DFT results

| formula | system | theory | remark | result |
|---|---|---|---|---|
| a-SiOC (9 at.% C, H-free, Si42C10O64 supercell) | reaction Si-O + CH3OH → Si-OCH3 + H-O of one molecule with one Si-O bond, reaction product at one 1.67 Å bond chosen for a low-energy saddle point, where the attacked Si had 4 O neighbours and the leaving O had 2 Si, its other bond lying at 158° to this one | r²SCAN+rVV10 | the glass is a bond-switching model | r(Si_attacked–O_leaving) 2.85 Å; distance of the molecule's oxygen atom from the attacked silicon atom 1.65 Å; O–H distance (O from the molecule, H the transferred atom) 1.51 Å; distance d(O–H) between the leaving and transferred atoms 1.00 Å |
| amorphous Zn2SiO4 | reaction Si-O + NH3 → Si-NH2 + H-O of one molecule with one Si-O bond, at one 1.64 Å bond picked as typical, with the attacked Si bonded to 4 O, and the leaving O to 1 Si and 2 Zn at angles of 121° and 125° to the bond, in the product | r²SCAN+rVV10 | a learned potential made the glass; other bonds change too | r(Si_attacked–O_leaving) 2.62 Å; distance of the molecule's nitrogen atom from the attacked silicon atom 1.77 Å; N–H distance (N from the molecule, H the transferred atom) 3.00 Å; distance d(O–H) between the leaving and transferred atoms 0.97 Å |
| porous OSG (SiCOH) with CH3/Si = 2/3 (Si27C18O45H54 cell) | reaction Si-O + H2S → Si-SH + H-O of one molecule with one Si-O bond, at one 1.63 Å bond picked for a low product, with the attacked Si bonded to 3 O and 1 C, and the leaving O to 2 Si at an angle of 151° to the bond, at the transition state | r²SCAN+rVV10 | the glass is a bond-switching model | r(Si_attacked–O_leaving) 1.87 Å; distance of the molecule's sulfur atom from the attacked silicon atom 2.50 Å; S–H distance (S from the molecule, H the transferred atom) 1.99 Å; distance d(O–H) between the leaving and transferred atoms 1.01 Å |
| OH-containing amorphous SiO2 (OH/Si molar ratio 1/6, cell composition Si36O75H6) | reaction Si-OH + HBr → Si-Br + H2O of one molecule with one Si-OH bond, at one 1.62 Å bond picked for a low product, with the attacked Si bonded to 4 O, and the leaving O to 1 H and 1 Si at an angle of 118° to the bond, at the transition state | r²SCAN+rVV10 | the glass is a bond-switching model | r(Si_attacked–O_leaving) 1.93 Å; distance of the molecule's bromine atom from the attacked silicon atom 2.43 Å; Br–H distance (Br from the molecule, H the transferred atom) 2.25 Å; distance d(O–H) between the leaving and transferred atoms 0.98 Å |
| amorphous organosilica (SiCOH) with a quarter of its siloxane linkages replaced by Si-CH2-Si (represented by Si32C16O48H32) | reaction Si-O + H2S → Si-SH + H-O of one molecule with one Si-O bond, TS structure, for one Si–O bond (1.63 Å, Si–O–Si angle 138°) chosen for a low-lying TS, with 3 O and 1 C around the attacked Si and 2 Si around the leaving O | r²SCAN+rVV10 | the glass is a bond-switching model | r(Si_attacked–O_leaving) 2.34 Å; distance of the molecule's sulfur atom from the attacked silicon atom 2.25 Å; S–H distance (S from the molecule, H the transferred atom) 2.03 Å; distance d(O–H) between the leaving and transferred atoms 0.98 Å |